DFT results

compound & system & theory & remark & out-of-plane polar cation–anion displacement in cation layer 8 [Å] \\
\hline
parallel-plate capacitor of wurtzite-type AlN(0001) with both W(110) plates grounded & 8 cation planes thick, bcc W strained to fit the film, abrupt single-domain model, polarized from bottom to top, with one N vacancy in the layer of cation plane 7 from the bottom, one per 42 Å², neutral cell, planes counted from the interface that the polarization points away from & r2SCAN+rVV10 & not checked against measurements & 0.71 \\